Calculated properties

Within HSE06 on r2SCAN geometries, an O atom (neighbours Ga at 1.86 Å (which has 5 O), In at 2.10 Å (5 O), In at 2.10 Å (5 O); 2.57 Å from the defect) at an O vacancy (charge 0; the missing O was bonded to 3 In and 1 Zn; nearest metals In at 1.4 Å, In at 2.0 Å, In at 2.7 Å, Zn at 2.7 Å and Ga at 3.1 Å) in InGaZnO4 quenched into the amorphous state at 3 K ps⁻¹ (remark: such values missed their lab check; a learned potential made the glass; it may ionize in a larger cell) is found to have a ¹⁷O quadrupole coupling C_Q (eQV_zz/h) of 5.86 MHz and an asymmetry ηQ of the quadrupole coupling tensor of 0.17.
the oxidative addition step Ir(acac)(CO) (g) + NH3 (g) → IrH(acac)(NH2)(CO) (g) (acac: acetylacetonate) was studied in transition-state theory with Eckart tunneling on ωB97M-V//ωB97X-D3(BJ) (remark: this method missed its lab check on rates; in ωB97M-V at 300 °C it's limited by collisions, so only an upper bound; overstated, as the saddle lies below the reactants; may be far slower at low pressure; the pair may be trapped as a complex), where its decadic logarithm of the reaction rate constant in cm³ per molecule per second at 100 °C in the high-pressure limit equals -9.3, its decadic logarithm of the reaction rate constant in cm³ per molecule per second at 200 °C in the high-pressure limit equals -9.2, its decadic logarithm of the reaction rate constant in cm³ per molecule per second at 300 °C in the high-pressure limit equals -9.2 and its decadic logarithm of the reaction rate constant in cm³ per molecule per second at 400 °C in the high-pressure limit equals -9.3.